Simulation summary

DFT-LDA gives the (110) face of TiV<sub>2</sub>Cr (space group P4/mmm) (8.3 Å slab) a DOS within ~0.2 eV of E<sub>F</sub> of 1.141 states/eV per atom.
BEEF-vdW predicts that a (10-10) film of Mg2Ir3Sb (about 8 Å thick (on the ordered crystal's own axes), with Zn for the outermost Mg) has a DOS within ~0.2 eV of E<sub>F</sub> of 0.628 states/eV per atom.
vdW-DF-cx gives the (001) face of Nb<sub>3</sub>N (space group Pnma) (8.1 Å slab) a DOS within ~0.2 eV of E<sub>F</sub> of 0.808 states/eV per atom.
r2SCAN meta-GGA predicts that LaPd6Te2 (space group I4mm) has a DOS within ~0.2 eV of E<sub>F</sub> of 0.456 states/eV per atom.
HSE06 hybrid DFT predicts that a (010) film of La6Ag5Al (about 8 Å thick ({110} on the underlying cubic axes), with Au for the outermost Ag) has a DOS within ~0.2 eV of E<sub>F</sub> of 0.697 states/eV per atom.
optB88-vdW gives the (11-20) face of IrRhCoCu (space group P3m1) (5.3 Å slab) a DOS within ~0.2 eV of E<sub>F</sub> of 1.383 states/eV per atom, a spin polarization P close to the Fermi level of -13.54 % and a largest on-site spin moment of 1.844 μ_B.
HSE06 hybrid DFT gives a (100)-cut slab of SnAs (tin monoarsenide) (approximately 8 Å thick, with Ga on the outermost Sn sites) (remark: doubtful) a DOS within ~0.2 eV of E<sub>F</sub> of 0.274 states/eV per atom.
r2SCAN meta-GGA gives the (100) face of D022 VPd<sub>3</sub> (5.7 Å slab) (remark: not the ground state) a DOS within ~0.2 eV of E<sub>F</sub> of 0.844 states/eV per atom, a spin polarization P close to the Fermi level of 49.40 % and a largest on-site spin moment of 1.940 μ_B.
HISS predicts that MnRuCoGa (space group F-43m) has a DOS within ~0.2 eV of E<sub>F</sub> of 0.497 states/eV per atom, a spin polarization P close to the Fermi level of -14.11 % and a largest on-site spin moment of 3.983 μ_B.
r2SCAN+SOC gives AgSn<sub>4</sub>Se<sub>5</sub> (space group I4/m) a DOS within ~0.2 eV of E<sub>F</sub> of 0.302 states/eV per atom.
DFT (PBEsol) predicts that the (001) face of Ba<sub>4</sub>InO (space group I4<sub>1</sub>/a) (13.5 Å slab) has a DOS within ~0.2 eV of E<sub>F</sub> of 1.164 states/eV per atom.
r2SCAN meta-GGA gives the (001) surface of YVGe (space group P4/nmm) (7.6 Å film) (remark: doubtful) a DOS within ~0.2 eV of E<sub>F</sub> of 1.018 states/eV per atom and a largest on-site spin moment of 0.013 μ_B.